Computed values

Compound, Case, Functional, Remark, Segregation energy from the film's middle (negative if favorable) [eV per Ba]
free-standing (001) slab of monoclinic (P21/c) HfO2 with 6 cation layers, "2×1 surface cell, unpassivated surfaces, 1 Ba_Hf and 1 V_O per 53 Å² supercell, dopants in the first (outermost) cation layer", r²SCAN+rVV10, this method missed its lab check; includes a lasting rearrangement of the host, -4.175